We ran MACE-MPA-0 (machine-learned potential) on SrCaPb2O6 (I-42m) and found that its E_f is -1.83 eV per atom.
When PbSiCSn (P3m1) is calculated with AM05 (remark: doubtful: it includes the strain energy of another functional's geometry), the E_f is 0.66 eV per atom.
We ran DFT-PBE on LaCo2In7 (I4/mmm) and found that its E_f is -0.15 eV per atom.
We ran DFT (LDA) on SrGeS3 (R3m) (remark: doubtful: it includes the strain energy of another functional's geometry) and found that its E_f is -0.74 eV per atom.